When tetratantalum hafnium pentacarbide (R3̄m) (+1% (0001) biaxial strain) is calculated with DFT-r2SCAN, the density of states within about 0.2 eV of the Fermi energy is 0.255 states/eV per atom. We ran TPSS on the rubidium mercury chloride RbHgCl₃ (Pm3̄m) (constrained to the KHgCl₃ lattice) and found that its density of states within about 0.2 eV of the Fermi energy is 0.060 states/eV per atom. When a two-dimensional crystal of vanadium tin sulfide VSn₂S₆ (both in-plane lattice constants changed by -1%) is calculated with DFT-PBEsol (remark: doubtful), the density of states within about 0.2 eV of the Fermi energy is 0.400 states/eV per atom. When GeSi₃C₃Sn (P3m1) (+2.4% (112̄0) biaxial strain) is calculated with DFT (LDA), the density of states within about 0.2 eV of the Fermi energy is 0.144 states/eV per atom, the total energy per atom referenced to zero strain is 16.36 meV atom⁻¹ and the mean biaxial stress (tension positive) is 7.833 GPa. We ran DFT-r2SCAN on intermetallic Ag₂InSn (P6̄m2) and found that its density of states within about 0.2 eV of the Fermi energy is 0.379 states/eV per atom. We ran SCAN on AlB2-type tantalum diboride (at p = 2 GPa) and found that its density of states within about 0.2 eV of the Fermi energy is 0.319 states/eV per atom and its mean Fermi velocity ⟨v_F⟩ is 9.276 10⁵ m/s. We ran WC on a sheet of HfSnSe4 and found that its density of states within about 0.2 eV of the Fermi energy is 0.212 states/eV per atom. We ran DFT-PBEsol on layered lithium nickelate and found that its density of states within about 0.2 eV of the Fermi energy is 0.591 states/eV per atom, its mean Fermi velocity ⟨v_F⟩ is 1.650 10⁵ m/s, its spin polarization near E_F is 99.89 % and its largest atomic spin magnetic moment is 0.736 μ_B. When the hafnium zirconium titanium nitride HfZrTiN₃ (P3m1) (-2.4% (0001) biaxial strain) is calculated with DFT-PBEsol, the density of states within about 0.2 eV of the Fermi energy is 0.329 states/eV per atom, the total energy per atom referenced to zero strain is 19.12 meV atom⁻¹ and the mean biaxial stress (tension positive) is -12.21 GPa. When Si₃C₂Ge (I4̄m2) (uniaxial [110] strain of +1.6%, laterally clamped) is calculated with DFT-PBEsol, the density of states within about 0.2 eV of the Fermi energy is 0.201 states/eV per atom. When the hafnium zirconium carbide HfZrC₂ (R3̄m) (+3% (0001) biaxial strain) is calculated with DFT-PBEsol, the density of states within about 0.2 eV of the Fermi energy is 0.151 states/eV per atom. When ZnGeN2 (P-6m2) is calculated with rev-vdW-DF2, the density of states within about 0.2 eV of the Fermi energy is 0.417 states/eV per atom. When ZrHfCN (R3m) is calculated with DFT (LDA), the density of states within about 0.2 eV of the Fermi energy is 0.242 states/eV per atom and the mean Fermi velocity ⟨v_F⟩ is 8.506 10⁵ m/s. When the hafnium tantalum nitride HfTaN₂ (P6̄m2) is calculated with revPBE, the density of states within about 0.2 eV of the Fermi energy is 0.332 states/eV per atom. When LaRu3Si2 (P6/mmm) is calculated with DFT (LDA), the density of states within about 0.2 eV of the Fermi energy is 0.898 states/eV per atom. When intermetallic RuRhNiAl₃ (P4mm) is calculated with DFT (LDA), the density of states within about 0.2 eV of the Fermi energy is 0.281 states/eV per atom. We ran DFT-PBEsol on KPrH2 (P-3m1) and found that its density of states within about 0.2 eV of the Fermi energy is 1.940 states/eV per atom, its mean Fermi velocity ⟨v_F⟩ is 0.972 10⁵ m/s, its spin polarization near E_F is 73.74 % and its largest atomic spin magnetic moment is 2.081 μ_B. We ran WC on CuO (F-43m) and found that its density of states within about 0.2 eV of the Fermi energy is 1.147 states/eV per atom and its mean Fermi velocity ⟨v_F⟩ is 2.827 10⁵ m/s. When intermetallic SrTiNi₂Bi₂ (R3m) (+1.6% (0001) biaxial strain) is calculated with DFT (LDA) (remark: doubtful), the density of states within about 0.2 eV of the Fermi energy is 0.194 states/eV per atom. We ran DFT-PBEsol on the zirconium indium boride Zr₂InB (P6₃/mmc) (constrained to the Zr₂InC lattice) and found that its density of states within about 0.2 eV of the Fermi energy is 0.726 states/eV per atom. We ran DFT (LDA) on FeCoPt3Ni3 (P-4m2) and found that its density of states within about 0.2 eV of the Fermi energy is 1.379 states/eV per atom, its spin polarization near E_F is -56.09 % and its largest atomic spin magnetic moment is 2.795 μ_B. We ran DFT-PBEsol on intermetallic Cd₂Zn (P6₃/mmc) (at p = 6 GPa) and found that its density of states within about 0.2 eV of the Fermi energy is 0.314 states/eV per atom. We ran DFT-PBEsol on intermetallic Cu₃Pd₅ (I4/mmm) and found that its density of states within about 0.2 eV of the Fermi energy is 0.834 states/eV per atom. When intermetallic Li₂AuGa (F4̄3m) is calculated with DFT-PBE, the density of states within about 0.2 eV of the Fermi energy is 0.298 states/eV per atom and the mean Fermi velocity ⟨v_F⟩ is 10.38 10⁵ m/s.